Computed values

With r²SCAN+SOC, we obtain for Sc2Au2CuAg [I4/mmm] a volume of 17.5 Å³/atom.

With DFT (r2SCAN), we obtain for CuScSiTe4 [I-4] (remark: without LO-TO splitting) a highest zone-center phonon frequency of 345 cm-1.

Calculations on Sr2TaNO3 [Cmcm, no. 63] (-1.2% biaxial strain in the (010) plane) with LMBJ yield a calculated band gap of 2.16 eV.

Calculations on Cu3Ir4Si2 [P-3m1, no. 164] with r²SCAN+SOC yield a density of states within about 0.2 eV of the Fermi level of 0.503 states/eV per atom.

With DFT-PBEsol, we obtain for Tl2MnSnS4 [I-42m, no. 121] (remark: doubtful) a hole mass (harmonic mean over directions) of 0.851 m_e.

With SevenNet-l3i5 (machine-learned potential), we obtain for Na5HBr3F [Cm, no. 8] a formation energy of -1.50 eV/atom.

Calculations on CaCo2SiP [I4mm, no. 107] with DFT-PBEsol yield a lowest optical phonon at the zone centre (negative if imaginary) of 213.9 cm⁻¹, a resistivity from phonons at 300 K (in the basal plane) of 20.93 μΩ cm, a resistivity from phonons at 300 K (along c) of 16.43 μΩ cm, an electron-phonon coupling constant λ of 0.222 and an electrons' mean free path at 300 K of 7.784 nm.

With DFT-PBEsol, we obtain for Nb3Ta2Mo4 [P-3m1, no. 164] a volume of 16.4 Å³/atom.